| Compound | Space group | Case | Functional | Remark | Substitution energy E_sub [eV] |
|---|---|---|---|---|---|
| trigonal TiTaNb2N4 | P3m1 | Sb(Ta), 1 of 4 replaced | r2SCAN+SOC | doubtful: it includes the strain energy of another functional's geometry | 6.72 |
| monoclinic ordered Si2.5Ge0.5N4 | Pm | O(N) (site 5 of 8), 1 of 16 replaced | PBE+D3 | doubtful: it includes the strain energy of another functional's geometry | 1.06 |
| orthorhombic SnPtSe4 | Imma | In(Pt), 1 of 4 replaced | revTPSS | doubtful: it includes the strain energy of another functional's geometry | 0.11 |
| hexagonal NbSSe | P-6m2 | Cl(Se), 1 of 8 replaced | rev-vdW-DF2 | doubtful: it includes the strain energy of another functional's geometry | -1.27 |
| cubic ZrNi4Zn | F-43m | Ti(Zr), 1 of 4 replaced | SevenNet-l3i5 (machine-learned potential) | - | 0.41 |
| A15 Nb3Pb | Pm-3n | Al(Pb), 1 of 8 replaced | MACE-MPA-0 (machine-learned potential) | - | -1.34 |
| HfNb2CN2 | P-3m1 | Zr substituting for Hf, 1 in 4 | PBEsol | - | 0.01 |
| trigonal ordered HgSe0.5Te0.5 | P3m1 | Au(Hg) (next to 3 Se and 1 Te), 1 of 18 replaced | PBEsol | - | 0.79 |
| hexagonal LiO | - | F(O), 1 of 16 replaced | SevenNet-l3i5 (machine-learned potential) | - | -2.15 |
| orthorhombic TaW3C4 | Pmm2 | B(C) (next to 2 Ta and 4 W), 1 of 16 replaced | PBEsol | - | 1.08 |
| ZB InAs | - | Zn(In), 1 of 16 replaced | PBEsol | doubtful: it includes the strain energy of another functional's geometry | 0.45 |
| triclinic ordered PtS0.4Se1.6 | P1 | Cr(Pt) (site 1 of 5), 1 of 10 replaced | rVV10 | - | -0.24 |
| trigonal InGaPSb | P3m1 | Pb(In), 1 of 9 replaced | SevenNet-0 (machine-learned potential) | - | 0.70 |
| B1 LiCl | - | Mg(Li), 1 of 16 replaced | PET-OMat-S (machine-learned potential) | - | 2.22 |
| tetragonal Na2CaOF2 | P4/mmm | Cd(Na), 1 of 8 replaced | PET-OMAD-S (machine-learned potential) | - | 1.99 |
| hexagonal MoNbSe4 | P-6m2 | Bi(Mo), 1 of 4 replaced | PBE | doubtful: it includes the strain energy of another functional's geometry | 4.13 |